Calculated properties

When PbGeBr₆ (space group P312) is calculated with HSE06, the calculated direct band gap is 2.244 eV.
We ran PBE on TaScO₄ (space group I-4m2) and found that its directionally averaged hole effective mass (harmonic mean) is 1.880 m0, its Voigt–Reuss–Hill shear modulus is 55.47 GPa, its isotropic Young's modulus in the Voigt–Reuss–Hill (VRH) scheme is 149.9 GPa, its elastic constant C11 is 369.1 GPa and its elastic constant C12 is 97.13 GPa.
When 15R-ZnS (-2% biaxial strain in the (0001) plane) is calculated with PET-OMAD-S (machine-learned potential), the strain energy Es is 7.832 meV/atom and the mean biaxial stress (tension positive) is -3.311 GPa.
We ran LDA on AsPSeTe₂ (space group R3m) (remark: without LO-TO splitting) and found that its maximum zone-center phonon frequency (no LO-TO splitting) is 302 cm-1.